Simulation summary

α-cristobalite SiO2 (space group P43212), (001) surface, 5.3 Å film | HSE06@PBE | calculated E_g 5.24 eV [measured: bulk SiO2 (amorphous): band gap 8.9 eV (approximate)]
CoSO (space group P3m1), sheet, 3 layers | PBE+D3(BJ) | calculated E_g 0.00 eV
SnGe3O8 (space group C2) | HSE06@PBE | calculated E_g 4.71 eV
SnSiO4 (space group Cmmm), (010) surface, 9.7 Å film | PBEsol | calculated E_g 1.31 eV